{"compound": "Mo2CrRuN4", "space_group": "P-3m1, trigonal", "system": "C_N defect (next to 3 Mo and 3 Ru), 1 in 16", "method": "r2SCAN", "substitutional energy [eV]": -1.61}
{"compound": "LiMn3S4F2", "space_group": "P-3m1, trigonal", "system": "Ge_Mn defect (next to 3 F and 3 S), 1 in 9", "method": "LDA", "remark": "doubtful: it includes the strain energy of another functional's geometry", "substitutional energy [eV]": -0.10}
{"compound": "D019 Ti3In", "space_group": "P63/mmc, hexagonal", "system": "Al_Ti defect, 1 in 18", "method": "OFR2", "remark": "doubtful: it includes the strain energy of another functional's geometry", "substitutional energy [eV]": -0.19}
{"compound": "Zr6N5", "space_group": "C2/m, monoclinic", "system": "C_N defect (site 1 of 3), 1 in 15", "method": "r2SCAN", "substitutional energy [eV]": 1.26}
{"compound": "Pb3Zr2TiO9", "space_group": "Amm2, orthorhombic", "system": "Ta_Zr defect, 1 in 4", "method": "PBEsol", "substitutional energy [eV]": 1.78}
{"compound": "ScTaRuFe", "space_group": "F-43m, cubic", "system": "Nb_Ta defect, 1 in 8", "method": "r2SCAN", "substitutional energy [eV]": 0.27}
{"compound": "vacancy-ordered double perovskite Cs2TeBr6", "space_group": "Fm-3m", "system": "Cl substituting for Br, 1 in 24", "method": "r2SCAN", "substitutional energy [eV]": -0.21}
{"compound": "La2Ag4ZnAl3", "space_group": "C222, orthorhombic", "system": "Ge_Al defect (4-fold site), 1 in 9", "method": "optPBE-vdW", "remark": "doubtful: it includes the strain energy of another functional's geometry", "substitutional energy [eV]": -0.12}
{"compound": "AuAs2F12", "space_group": "P-1, triclinic", "system": "Cl_F defect (site 5 of 6), 1 in 24", "method": "SevenNet-0 (machine-learned potential)", "remark": "doubtful: it includes the strain energy of another functional's geometry", "substitutional energy [eV]": 1.47}
{"compound": "Ni5Si3", "space_group": "P63/mcm, hexagonal", "system": "vanadium atom occupying a Ni lattice site (8-fold site), 1 in 20", "method": "MACE-MPA-0 (machine-learned potential)", "substitutional energy [eV]": 0.83}
{"compound": "Ca3Pt4Ga4", "space_group": "I-42m, tetragonal", "system": "Al_Ga defect, 1 in 12", "method": "PET-OMat-S (machine-learned potential)", "substitutional energy [eV]": -0.32}
{"compound": "Ba2BiTaO6", "space_group": "R-3, rhombohedral", "system": "Lu_Ta defect, 1 in 4", "method": "r2SCAN", "substitutional energy [eV]": 2.47}